Crystal & Symmetry & Method & Density of states within about 0.4 eV of the Fermi level [states/eV per atom] \\
\hline
Co$_4$ZnGa$_3$ & P4/mmm & DFT-r2SCAN & 0.437 \\
Ti$_4$TaRu$_3$Al$_2$ & P4mm & DFT-r2SCAN & 0.849 \\